the gas-phase dissociation IrF(CO) → IrF + CO by CCSD(T)//ωB97X-D3(BJ) (remark: not checked against measurements; includes a large, rough spin-orbit shift) -> bond dissociation energy at 0 K 2.76 eV
amorphous Ga-Zn oxide (Ga:Zn = 1:5), O vacancy (charge +1; the missing O was bonded to 4 Zn; nearest metals Zn at 1.8 Å, Zn at 2.1 Å, Zn at 2.3 Å, Zn at 2.5 Å and Zn at 3.4 Å) by LAK on r2SCAN geometries (remark: not checked against measurements; a learned potential made the glass; this form is never the stable one in HSE06) -> standard deviation of the whole ESR pattern from In, Ga and H hyperfine splittings 1.4 mT, standard deviation of the whole ESR pattern from In, Ga and H hyperfine splittings (without the nucleus that adds most) 0.5 mT, participation ratio of the spin (as a share of a cell of about 150 atoms) 0.082